First-principles data

- short-circuited RuAl/PbTiO₃/RuAl (001) heterostructure with Ru-terminated RuAl and with PbTiO₃ in the tetragonal P4mm phase, 16 cation planes thick, ending in TiO2 below and PbO above, CsCl-type RuAl strained to fit the film, abrupt single-domain model, polarized toward the top interface, at the interface that the polarization points away from: r2SCAN+rVV10 (remark: not checked against measurements; the electrode is strained by up to 8.0%) distance from the film's outermost cations to the electrode's first plane 2.36 Å, buckling of the electrode's first plane 0.00 Å, Bader charge of the nearer half of the electrode 3.17 e/nm², mean Bader charge of the film's outermost O -1.14 e, greatest height of the film's O beyond its outermost cations 0.34 Å
- wurtzite Al₀.₆₇Sc₀.₃₃N(0001) thin-film capacitor with its top and bottom Mo(110) electrodes shorted together, 8 cation planes thick, ordered alloy with zigzag chains of the rarer cation, at +1% biaxial strain, bcc Mo strained to fit the film, abrupt single-domain model, at the interface that the polarization points toward: r2SCAN+rVV10 (remark: not checked against measurements) distance from the film's outermost cations to the electrode's first plane 2.57 Å, buckling of the electrode's first plane 0.37 Å, Bader charge of the nearer half of the electrode -3.07 e/nm², mean Bader charge of the film's outermost N -2.21 e, greatest height of the film's N beyond its outermost cations -0.33 Å